Calculated properties

With optB88-vdW//rev-vdW-DF2, we obtain for the dissociation of adsorbed BHF into adsorbed BF and H on Mo(111) (remark: the same calculation in rev-vdW-DF2 missed its lab check) a transition-state energy relative to the adsorbed reactant of 0.20 eV.
Calculations on an In atom (neighbours O at 2.06, 2.07, 2.10, 2.18, 2.29 and 2.54 Å; nearest metal Zn at 3.07 Å) in non-crystalline In–Ga–Zn oxide with [In]:[Ga]:[Zn] = 4:1:1 (non-defective cell, melt-quench realization 1) with LAK ΔSCF on r2SCAN geometries (remark: not checked against measurements; a learned potential made the glass) yield a ΔEB(In 3d) with respect to the pristine-film In average of -0.06 eV.